Calculated properties

r2SCAN gives As4 Ga1 La2 Pd3 [P-4m2] a gallium 4s occupation number per atom of 1.2, a mean energy of the filled gallium 4s states measured from the Fermi level of -6.34 eV, a gallium 4p occupation number per atom of 1.8, an arsenic 4s occupation number per atom of 1.6, a mean energy of the filled arsenic 4s states measured from the Fermi level of -11.56 eV and an arsenic 4p occupation number per atom of 3.5.

r2SCAN gives strontium metatantalate [C2/m] a hole effective mass at 17° from the normal to the ab plane of 1.2 mₑ, a valence-band hole effective mass at an angle of 17° to a of 1.7 mₑ and a hole effective mass along the b axis of 13 mₑ.